Calculated properties

We ran r2SCAN+D3(BJ) on PtSnTiS6 (R3, no. 146) and found that its E_f is -0.82 eV/atom.
When Sc3Ag2 (I4/mmm) is calculated with r2SCAN, the E_f is -0.15 eV/atom.
When TaAu3S3Te (R3m, no. 160) is calculated with HSE06, the E_f is -0.41 eV/atom.
When SnIn6Sr2 (P-3m1, no. 164) is calculated with LDA, the E_f is -0.39 eV/atom.
We ran HSE06 on Sn2PbCaTe4 (Imma, no. 74) (Imma chemical order, 46% hetero-pairs) and found that its E_f is -0.69 eV/atom.
When BiGaTe (Pnma, no. 62) is calculated with r2SCAN (remark: doubtful: it includes the strain energy of another functional's geometry), the E_f is -0.26 eV/atom.
When Ni2PtCoSi4 (Pm, no. 6) is calculated with LDA (remark: doubtful: it includes the strain energy of another functional's geometry), the E_f is -0.65 eV/atom.
When PtLaCd2 (Cmcm, no. 63) is calculated with HSE06 (remark: doubtful: it includes the strain energy of another functional's geometry), the E_f is -0.79 eV/atom.